Calculated properties

formula; space group; case; method; remark; net magnetic moment [μB/atom]; measured
manganese rhodium germanide (Mn2Rh3Ge); No. 164; -; GGA-PBEsol; -; 1.5; -
barium vanadium oxide (BaV3O8); No. 12; +2% biaxial strain parallel to (001); HSE; -; 0.1; -
NbCo4Pt; F-43m; -1.5% biaxial strain in the (001) plane; r²SCAN; -; 1.1; -
zirconium manganese gallium silicide (ZrMn6GaSi5); No. 187; -; optB88-vdW; -; 0.8; -
Sc2MnCuSi4; Amm2; -; PBEsol+SOC; -; 0.2; -
Hf2TaMn3; R-3m; -; optPBE-vdW; -; 0.4; -
PtCo5; P-62m; -; GGA-PBEsol; -; 1.4; -
CrRh2Pb; I4/mmm; +2% biaxial strain in the (001) plane; optB88-vdW; -; 0.0; -
Mn-Pd compound Mn3Pd5; No. 10; -; r²SCAN; -; 0.0; -
RaCr2Bi2; I4/mmm; -1% biaxial strain in the (110) plane; HSE; -; 0.0; -
vanadium iridium silicide (VIrSi); No. 189; -; WC; -; 0.4; -
molybdenum vanadium selenide (Mo3VSe8); No. 187; -; r2SCAN+rVV10; -; 0.1; -
PtNi; Pmmn; -1% uniaxial strain along [001]; GGA-PBEsol; -; 0.5; unstrained PtNi (disordered, Fm-3m): saturation moment per atom 0.25 μB (disordered, vibrating sample magnetometer)
yttrium iron germanide (YFe2Ge2); No. 139; +0.75% biaxial strain parallel to (001); r²SCAN; doubtful: it relaxed to a cell whose proportions differ from the given one's by over 8%; 1.1; -
β-USi2; -; +3% biaxial strain parallel to (10-10); PBEsol+SOC; -; 0.4; -
AgCo4Ni3; P3m1; -1.5% biaxial strain in the (0001) plane; HSEsol; doubtful: the run may have ended in a false, metastable or unconverged electronic or spin state; 1.3; -
cadmium nickel bromide (CdNi2Br6); No. 162; -; HSE; -; 0.4; -
Hf-Zr-Co compound Hf2ZrCo3; No. 123; -; r²SCAN; doubtful; 0.5; -
GeRhF6; R-3; -; LDA; -; 0.1; -
Ti-W-Mo-Co compound TiWMoCo; No. 44; uniaxial [010] strain of +0.5%; HSE; -; 0.4; -
Y-Fe-Al compound Y3FeAl5; No. 189; -; HSE; not the ground state; 0.3; -
FeNi5As; P4/mmm; at 5 GPa; HSE; -; 0.7; -
europium tin zinc telluride (Eu3SnZnTe5); No. 160; +3% (0001) biaxial strain, out-of-plane dimension fixed; r²SCAN; -; 2.1; -
alpha-NiMoO4; -; +0.8% biaxial strain parallel to (001); r²SCAN; -; 0.3; -
Cr-Co-Pt compound CrCoPt2; No. 123; +4.5% biaxial strain parallel to (001); MGGAC; -; 1.4; -
Al-Mn-Pd compound Al4MnPd5; No. 123; -; GGA-PBEsol; not the ground state; 0.4; -
chromium manganese oxide (Cr3MnO8); No. 8; -; HISS; -; 0.8; -
uranium nickel phosphide (UNi2P2); No. 139; uniaxial [110] strain of +1.5%; r²SCAN; -; 0.5; -
iron cobalt boride (FeCoB2); No. 38; -; GGA-PBEsol; -; 0.2; -
Ta-Ti-Nb-Fe compound Ta4TiNbFe2; No. 123; -; r2SCAN+SOC; -; 0.1; -
CsTlRuBr6; P42/mmc; -; r²SCAN; -; 0.2; -
chromium iron boride (CrFeB4); No. 191; -; r²SCAN; doubtful: it relaxed to a cell whose proportions differ from the given one's by over 8%; 0.8; -